Simulation summary

Q: What does DFT-r2SCAN give for RbPb₂BiO₄ [C2, no. 5]?
A: The mean Bader charge (Rb) is 0.84 e, the mean Bader charge (Pb) is 1.21 e, the mean Bader charge (Bi) is 1.74 e and the mean Bader charge (O) is -1.25 e.

Task: estimate the DFT-r2SCAN result for CrNi₅ [Cmmm, no. 65].
Answer: mean Bader charge (Cr) 0.86 e and mean Bader charge (Ni) -0.17 e

Q: What does DFT-r2SCAN give for Zr₂Ni₂Ge [P4/mbm, no. 127]?
A: The electrons per atom (filled shells, Ge 4p) is 3.1 and the band centre from the Fermi level (filled shells, Ge 4p) is -3.44 eV.

Q: What does DFT-r2SCAN give for SrCuPu₂N₄ [Cmcm, no. 63]?
A: The resistivity times mean free path along worst axis is 57.1 ×10⁻¹⁶ Ω m² and the spin polarisation of current is 100 %.

Task: estimate the DFT-r2SCAN result for Mg₁₄GaSi [Amm2, no. 38].
Answer: unscreened plasma energy of free electrons 5.16 eV, least unscreened plasma energy over polarisations 4.78 eV, lowest plasmon 11.74 eV, plasmonic quality −ε1/ε2 at 633 nm 2.0, sunlight absorbed by an opaque piece 13 % and daylight through a 10 nm film 19 %

Q: What does DFT-r2SCAN give for LuNi₄B [P6/mmm, no. 191]?
A: The interband ε2 (0.5 eV) is 81, the interband ε2 (0.75 eV) is 65, the interband ε2 (1 eV) is 48, the interband ε2 (1.25 eV) is 31, the interband ε2 (1.5 eV) is 27 and the interband ε2 (2 eV) is 25.

Q: What does DFT-r2SCAN give for Pt2CuAl [P4/mmm]?
A: The permittivity at 633 nm (ε1) is -5.3 and the permittivity at 633 nm (ε2) is 23.

Task: estimate the DFT-r2SCAN result for BaAgAuIn [R3m, no. 160].
Answer: field gradient Vzz (In) 11.3 ×10²¹ V/m², field gradient's asymmetry (In) 0.00, quadrupole coupling size (In) 210 MHz and highest NQR line (In) 35.0 MHz

Q: What does DFT-r2SCAN give for Pd5AgAs [P4/mmm]?
A: The field gradient Vzz (Ag) is 0.37 ×10²¹ V/m², the field gradient's asymmetry (Ag) is 0.00, the field gradient Vzz (As) is 0.77 ×10²¹ V/m², the field gradient's asymmetry (As) is 0.00, the quadrupole coupling size (As) is 5.75 MHz and the highest NQR line (As) is 2.88 MHz.

Task: estimate the DFT-r2SCAN result for CaMgAg₅ [I-4m2, no. 119].
Answer: energy of formation -0.20 eV/atom

Task: estimate the DFT-r2SCAN result for Co₂IrPt [R-3m, no. 166].
Answer: energy of formation 0.00 eV/atom

Task: estimate the r²SCAN+rVV10 result for InAsS₃ [Pnma, no. 62].
Answer: gap slope with pressure 57.0 meV/GPa, calculated gap slope with log volume -1.25 eV, calculated least direct gap slope with log volume -2.15 eV and hydrostatic bulk modulus 21.9 GPa